{"compound": "tetragonal SrHgIn2Ge", "space_group": "I4mm, no. 107", "system": "(110) biaxial strain, ε = -1.6%", "method": "HSE", "volume per atom [Å^3/atom]": 27}
{"compound": "wurtzite magnesium telluride", "system": "at a pressure of 3 GPa", "method": "r²SCAN", "remark": "without LO-TO splitting", "maximum zone-center phonon frequency (no LO-TO splitting) [cm⁻¹]": 288}